First-principles data

Calculations on tetragonal Sc3Ir4Zn in P4/mmm, #123 with r2SCAN yield a density of Ir d states at the Fermi level of 0.1956 per eV per Ir atom.